With r2SCAN, we obtain for the Co-Cu-Al compound CoCuAl5 [Cm] a mean density of states in a window of roughly ±0.2 eV centred on EF of 0.410 states/eV per atom.

With PBEsol, we obtain for Pd2InGa [Fm-3m] (on the lattice of Pd2InAl) a mean density of states in a window of roughly ±0.2 eV centred on EF of 0.371 states/eV per atom, a mean Fermi velocity ⟨vF⟩ of 8.891 10⁵ m/s, a directionally averaged bare plasma frequency of 7.317 eV and an orientationally averaged ρλ figure of merit of 8.725 10⁻¹⁶ Ω m².

With PBEsol, we obtain for Ta2Ti3C2N3 [P3m1] a mean density of states in a window of roughly ±0.2 eV centred on EF of 0.753 states/eV per atom and a maximum spin magnetic moment on a single atom of 0.183 μB.

With PBEsol, we obtain for NaTlSe2 [R-3m] (on the lattice of NaTlS2) a mean density of states in a window of roughly ±0.2 eV centred on EF of 0.121 states/eV per atom.

With PBEsol, we obtain for the Zr-Ti-Pt compound ZrTiPt [Imma] a mean density of states in a window of roughly ±0.2 eV centred on EF of 0.959 states/eV per atom, a GH of 78.51 GPa, a modulus of elasticity (Hill average) of 205.1 GPa, a directionally averaged bare plasma frequency of 3.191 eV, an orientationally averaged ρλ figure of merit of 13.62 10⁻¹⁶ Ω m² and an isotropic Poisson ratio (VRH) of 0.306.

Calculations on scandium oxide (ScO2) [P-1] (+3% uniaxial strain along [001], other dimensions held) with HSE06 yield a mean density of states in a window of roughly ±0.2 eV centred on EF of 0.115 states/eV per atom, a strain energy of 6.707 meV per atom and a uniaxial normal stress (compression negative) of 6.279 GPa.

Calculations on As3 Ga3 N1 Sb1 [Pmm2] (on the lattice of Ga3AlNAs3) with MS-PBEl yield a mean density of states in a window of roughly ±0.2 eV centred on EF of 0.413 states/eV per atom.

With r2SCAN+SOC, we obtain for hafnium germanide (Hf2Ge) [I4/mcm] (+1% uniaxial strain along [110], other dimensions held) a mean density of states in a window of roughly ±0.2 eV centred on EF of 0.321 states/eV per atom, a strain energy of 1.541 meV per atom and a uniaxial normal stress (compression negative) of 2.543 GPa.

Calculations on gold chromium oxide (Au2CrO2) [P-3m1] (+1% biaxial strain in the (0001) plane, other dimensions held) with r2SCAN (remark: doubtful) yield a mean density of states in a window of roughly ±0.2 eV centred on EF of 0.359 states/eV per atom.

With r2SCAN+D3(BJ)-ATM, we obtain for Pt4Hg [R-3m] a mean density of states in a window of roughly ±0.2 eV centred on EF of 1.254 states/eV per atom.

With optB88-vdW, we obtain for C1 Hf2 N2 Ti1 [I4/mmm] a mean density of states in a window of roughly ±0.2 eV centred on EF of 0.272 states/eV per atom.

With HSE06, we obtain for the Sr-Cu-In compound SrCu2In2 [I4/mmm] a mean density of states in a window of roughly ±0.2 eV centred on EF of 0.413 states/eV per atom.

With N12, we obtain for the Ti-Mo compound TiMo7 [P4/mmm] (-2% biaxial strain in the (001) plane) a mean density of states in a window of roughly ±0.2 eV centred on EF of 0.511 states/eV per atom, a strain energy of 21.47 meV per atom and an average in-plane normal stress (+ tensile, − compressive) of -11.09 GPa.

With WC, we obtain for hafnium tantalum niobium carbide (Hf2TaNbC4) [Cmmm] a mean density of states in a window of roughly ±0.2 eV centred on EF of 0.288 states/eV per atom.

With HSE06, we obtain for Ba2CuZnO4 [P4/mmm] a mean density of states in a window of roughly ±0.2 eV centred on EF of 0.071 states/eV per atom.

Calculations on lithium oxide (LiO8) [Cm] (at 1.5 GPa) with PBEsol yield a mean density of states in a window of roughly ±0.2 eV centred on EF of 0.274 states/eV per atom.

Calculations on indium sulfide (InS) [F-43m] with HSE06+D3(BJ) yield a mean density of states in a window of roughly ±0.2 eV centred on EF of 0.465 states/eV per atom and a mean Fermi velocity ⟨vF⟩ of 5.804 10⁵ m/s.

With PBEsol, we obtain for Mn2C [I4/mcm] a mean density of states in a window of roughly ±0.2 eV centred on EF of 0.992 states/eV per atom, a spin polarization near the Fermi level of -8.34 % and a maximum spin magnetic moment on a single atom of 0.279 μB.

Calculations on the Zr-Pd-Ga compound ZrPdGa [P-6m2] (on the lattice of NbPdGa) with PBEsol (remark: doubtful) yield a mean density of states in a window of roughly ±0.2 eV centred on EF of 0.471 states/eV per atom.

Calculations on Pt2AuIn [P4/mmm] with r2SCAN+SOC yield a mean density of states in a window of roughly ±0.2 eV centred on EF of 0.193 states/eV per atom.

With HSE06, we obtain for the Pt-In compound Pt3In4 [R-3m] (on the lattice of Rh3In4) a mean density of states in a window of roughly ±0.2 eV centred on EF of 0.309 states/eV per atom.

With HSE12, we obtain for magnesium aluminum germanide (Mg6AlGe) [P4/mmm] a mean density of states in a window of roughly ±0.2 eV centred on EF of 0.327 states/eV per atom.

With rev-vdW-DF2, we obtain for the Rh-Ti-Al compound Rh4TiAl5 [P4/mmm] (on the lattice of Rh4CuAl5) a mean density of states in a window of roughly ±0.2 eV centred on EF of 0.307 states/eV per atom.

Calculations on LaScPd2 [P4/mmm] with HSE06 yield a mean density of states in a window of roughly ±0.2 eV centred on EF of 0.710 states/eV per atom and a mean Fermi velocity ⟨vF⟩ of 5.435 10⁵ m/s.